Simulation summary

- Hf4 Mg1 Zr5 [P4/mmm, #123]: DFT (r2SCAN) density of states at the Fermi level with spin-orbit coupling 1.16 per eV per atom, atomisation energy per atom including spin-orbit effects 5.33 eV per atom